Q: What does r2SCAN+rVV10//rev-vdW-DF2 give for Ir(C2H4)F5 on the Al/Ir-terminated (110) surface of IrAl (remark: the same calculation in rev-vdW-DF2 missed its lab check; some starts fell apart, so it may be short-lived)?
A: The formation energy w.r.t. Ir(s) + CH4(g) + HF(g) + H2(g) is 2.31 eV.